Simulation summary

At the DFT (r2SCAN) level, tetragonal magnesium cobalt hydride shows a volume of 8 Å³ per atom.
At the DFT (r2SCAN) level, Fe3CuBe2Si2 [P-4m2] (no spin) shows a volume of 10 Å³ per atom.
According to DFT (r2SCAN), NaSr2Pd3Zn2 [Cmcm] has a density of 6.00 g/cm³, a cohesive energy of 2.95 eV/atom and a states at Fermi level of 0.34 per eV per atom.
At the r2SCAN+rVV10 level, TlCu2Br3 [Cmcm] shows a magnetic moment of 0.0 μB per atom.